First-principles data

Au2Cu, (001) film, about 11 Å thick, with Zn for the outermost Au; r2SCAN; electronic DOS in a window of about ±0.2 eV centered on the Fermi energy: 0.294 states/eV per atom
(100)-oriented tetragonal V3Si2 surface (P4/mbm), 9.5 Å film; PBEsol; electronic DOS in a window of about ±0.2 eV centered on the Fermi energy: 0.839 states/eV per atom
(100)-oriented tetragonal BaAg2GaSn surface (P4/nmm), 11.8 Å film; vdW-DF3-opt2; electronic DOS in a window of about ±0.2 eV centered on the Fermi energy: 0.600 states/eV per atom
Ni (Fm-3m), (110) surface, 3.7 Å film; r2SCAN; electronic DOS in a window of about ±0.2 eV centered on the Fermi energy: 1.258 states/eV per atom; spin polarization near the Fermi level: -76.19 %; max. atomic spin moment ms: 0.843 μ_B
(101)-oriented tetragonal ScTi2Ga4 surface (I4/mmm), 4.2 Å film; HSE06; electronic DOS in a window of about ±0.2 eV centered on the Fermi energy: 0.852 states/eV per atom
tetragonal CaHfIr (P4/nmm); r2SCAN; electronic DOS in a window of about ±0.2 eV centered on the Fermi energy: 1.021 states/eV per atom
(110)-oriented tetragonal VMo4Ir5 surface (P4/mmm), 3.9 Å film; PBEsol; electronic DOS in a window of about ±0.2 eV centered on the Fermi energy: 1.084 states/eV per atom
MgZrSb, (100) film, about 11 Å thick (on the ordered crystal's own axes); PBEsol; electronic DOS in a window of about ±0.2 eV centered on the Fermi energy: 0.507 states/eV per atom